First-principles data

We ran LDA on AuNiP (space group P4/nmm) (remark: doubtful: the cell is unstable against strain in DFT) and found that its elastic stiffness c11 is 195.4 GPa, its elastic stiffness c12 is 155.9 GPa, its elastic stiffness c13 is 159.8 GPa, its elastic stiffness c33 is 302.1 GPa and its elastic stiffness c44 is -41.81 GPa.
When USn (space group #221) is calculated with PBEsol (remark: doubtful: the cell is unstable against strain in DFT), the elastic stiffness c11 is 54.62 GPa, the elastic stiffness c12 is 105.1 GPa and the elastic stiffness c44 is 47.68 GPa.
We ran PBEsol on Cu2SrSe2 (space group P-3m1) (remark: doubtful: the cell is unstable against strain in DFT) and found that its elastic stiffness c11 is 117.3 GPa, its elastic stiffness c12 is 46.70 GPa, its elastic stiffness c13 is 41.72 GPa, its elastic stiffness c33 is 122.3 GPa and its elastic stiffness c44 is -32.78 GPa.
When Co₂Pd₂Cu (space group #107) is calculated with PBEsol, the elastic stiffness c11 is 328.1 GPa, the elastic stiffness c12 is 112.0 GPa, the elastic stiffness c13 is 178.6 GPa, the elastic stiffness c33 is 247.7 GPa, the elastic stiffness c44 is 113.9 GPa and the ν_VRH is 0.330.
When InBr₂I (space group #194) is calculated with SevenNet-l3i5 (machine-learned potential) (remark: doubtful: it relaxed to a cell whose proportions differ from the given one's by over 8%), the elastic stiffness c11 is 8.75 GPa, the elastic stiffness c12 is 6.40 GPa, the elastic stiffness c13 is 13.18 GPa, the elastic stiffness c33 is 30.31 GPa and the elastic stiffness c44 is -0.13 GPa.
We ran PBEsol on Pb₃In₂O₅Se (space group #123) (fixed Ba₃In₂O₅Se cell) and found that its elastic stiffness c11 is 96.02 GPa, its elastic stiffness c12 is 96.71 GPa, its elastic stiffness c13 is 37.62 GPa, its elastic stiffness c33 is 58.95 GPa and its elastic stiffness c44 is -282.3 GPa.
When Ag₂SnSTe₂ (space group #156) is calculated with MACE-MPA-0 (machine-learned potential), the elastic stiffness c11 is 49.58 GPa, the elastic stiffness c12 is 63.10 GPa, the elastic stiffness c13 is 43.43 GPa, the elastic stiffness c33 is 68.79 GPa and the elastic stiffness c44 is 0.57 GPa.
We ran PET-OMat-S (machine-learned potential) on ZrRu2N (space group P4/nmm) (remark: doubtful: the cell is unstable against strain in DFT) and found that its elastic stiffness c11 is 285.3 GPa, its elastic stiffness c12 is 301.1 GPa, its elastic stiffness c13 is 134.9 GPa, its elastic stiffness c33 is 412.1 GPa and its elastic stiffness c44 is 90.75 GPa.
When Ni₂AgSn (space group #216) is calculated with PET-OMat-S (machine-learned potential), the elastic stiffness c11 is 115.7 GPa, the elastic stiffness c12 is 136.1 GPa and the elastic stiffness c44 is 48.74 GPa.
When Fe₃In (space group #223) is calculated with PET-OMat-S (machine-learned potential), the elastic stiffness c11 is 232.0 GPa, the elastic stiffness c12 is 52.25 GPa and the elastic stiffness c44 is -7.46 GPa.
We ran vdW-DF-cx on ordered Cd₀.₅Zn₀.₅ (space group #221) (remark: doubtful: the cell is unstable against strain in DFT) and found that its elastic stiffness c11 is 66.29 GPa, its elastic stiffness c12 is 90.75 GPa and its elastic stiffness c44 is 2.23 GPa.
When AlAuB₄ (space group #191) is calculated with PBEsol (remark: doubtful: the cell is unstable against strain in DFT), the elastic stiffness c11 is 467.4 GPa, the elastic stiffness c12 is 131.4 GPa, the elastic stiffness c13 is 75.32 GPa, the elastic stiffness c33 is 300.1 GPa and the elastic stiffness c44 is -1243 GPa.